DFT results

Within ωB97M-V/SMD//B3LYP-D4, the transition state in the aqueous cleavage of the Si-O bond of Si(C2H5)(CH3)2-OSiH3 (a cluster model of a silylated oxide or low-k film) by HF (3 further explicit waters, etchant at 1 mol/L, direct path with no adduct; at this point: Si-F forms, Si-O breaks and 4 H transfers) is found to have a Wiberg bond index (WBI) for the Si-O bond to the departing group of 0.42, a partial charge on the central Si from IAO population analysis of 1.52 e, a q$_{IAO}$(leaving O) of -1.00 e and a Wiberg bond index of the forming Si–F bond of 0.35.
an Al vacancy near the interface of Al$_{0.5}$Ga$_{0.5}$N strained in-plane to the GaN(0001) lattice (4.1 Å into the Al0.5Ga0.5N from interface 1, the Ga face, (0001), of GaN against Al0.5Ga0.5N, at a site bonded to 4 N) was studied in DFT-HSE06 (remark: one site in one model; this method missed its lab check), where its A$_{iso}$(14N) of the atom with the highest spin population, q = -1 equals 17.0 MHz.
An F atom (bonded to S; F-S 1.66 Å) of intact adsorbed SF4 on amorphous HfO$_{2}$ with 6.7 OH groups/nm² (coverage 0.84 per nm²) was studied in HSE06 ΔSCF on r2SCAN+rVV10 geometries (remark: its lab check passed, but had no case like this; one small patch, and a learned potential made the glass), where its E$_{B}$(F 1s) (adsorbate-free surface E$_{vac}$ = 0, calibrated to one experimental line) equals 691.61 eV.
Within r2SCAN+rVV10, the etch step (*Ge)GeBr3 → *GeBr + GeBr2(g) (GeBr2 leaving; once the site has reacted with 2 Br2) on Br-terminated Ge(100)-(2×1) (one Br per dimer atom) (1.28 nm² cell) (remark: this method missed its lab check on desorption; includes the strain of a crowded layer; may include the relief of strain in an etched pit; other bonds change too) is found to have a desorption energy of the gas-phase product of 0.50 eV.
the reaction SiH3CH3* → CH3* + SiH3* on Mo/Si-terminated tetragonal MoSi2(110) was studied in r2SCAN+rVV10//rev-vdW-DF2 (remark: not checked against measurements), where its ΔE$_{r}$ (each adsorbed species calculated separately) equals 0.61 eV.
Within r2SCAN on r2SCAN+rVV10 geometries, the reaction Si-O + NH3 → Si-NH2 + H-O of one molecule with one Si-O bond in amorphous SiO2 of low density (mean over 3 typical bonds) (remark: barely checked against measurements; the glass is a bond-switching model; probably about 0.2 eV too low, to judge by coupled cluster on molecules) is found to have a transition-state energy relative to the gas-phase molecule and pristine glass of 1.95 eV.
the protolytic elimination of HCl from WCl$_{5}$ + HBr to form WBrCl$_{4}$ in the gas phase was studied in ωB97X-D3(BJ), where its W-Br bond length in the first product (bond formed by the reaction) equals 2.38 Å, its first-product Mayer bond order for the newly created W–Br bond equals 1.22, its Hirshfeld partial charge on the W atom of the first product equals 0.48 e, its length of the newly formed H–Cl bond in the second product equals 1.28 Å and its MBO of the newly formed H–Cl bond in product 2 equals 0.99.
A substitutional N impurity at the As site adjacent to a substitutional O impurity at the As site in cubic GaAs (charge 0, spin 1/2, about Cs symmetry, nucleus: Ga with 1 N at 2.07 Å and 2 As at 2.55 Å, with the most spin) was studied in DFT-HSE06 (remark: this charge is never the stable one; the isotropic part lacks core polarization), where its Fermi contact term for ⁶⁹Ga equals 2378 MHz and its dipolar hyperfine coupling T(⁶⁹Ga) (A∥ = A$_{iso}$ + 2T) equals 69.9 MHz.